Calculated properties

When LaHfAu2Ga2 [P-6m2] is calculated with r2SCAN meta-GGA, the permittivity at 633 nm (ε1) is 2.0 and the permittivity at 633 nm (ε2) is 15.

When La4RhZn3 [P4/mmm] is calculated with r2SCAN meta-GGA, the mean Bader charge (La) is 1.19 e, the mean Bader charge (Rh) is -1.54 e and the mean Bader charge (Zn) is -1.07 e.